hafnium silicon selenide in No. 129, r2SCAN structure
functional: LAK
product ρλ of resistivity and mean free path (constant mean free path, along a): 22.4 ×10⁻¹⁶ Ω m²
product ρλ of resistivity and mean free path (constant mean free path, along c): 160 ×10⁻¹⁶ Ω m²
product ρλ of resistivity and mean free path (constant mean free path, from the conductivity's mean over directions): 31.4 ×10⁻¹⁶ Ω m²